Ag<sub>4</sub>Al<sub>5</sub>(100) surface (P-1), 8.1 Å thick | HSEsol | theoretical band gap E<sub>g</sub>: 0.00 eV
MgBe<sub>2</sub>N<sub>2</sub>(10-11) surface (P-3m1), 9.1 Å thick | DFT-HSE06 | theoretical band gap E<sub>g</sub>: 3.72 eV
Mg8LaSb6 (R-3), (10-11) surface, 13.3 Å film | SCAN+rVV10 | theoretical band gap E<sub>g</sub>: 0.00 eV
RbNa<sub>4</sub>I<sub>5</sub> (C2/m) | DFT-HSE06 | theoretical band gap E<sub>g</sub>: 4.56 eV
CsRbBi2O5 (P1) | DD-r2SCANH | theoretical band gap E<sub>g</sub>: 2.89 eV
YNiAlGa (Cmc21) | HISS | theoretical band gap E<sub>g</sub>: 0.00 eV
Ti<sub>4</sub>C<sub>2</sub>AsP(11-20) surface (P-6m2), 4.7 Å thick | DFT-HSE06 | theoretical band gap E<sub>g</sub>: 0.00 eV
potassium hexachloromanganate(IV) (Fm-3m) | evGW@r2SCAN | theoretical band gap E<sub>g</sub>: 4.39 eV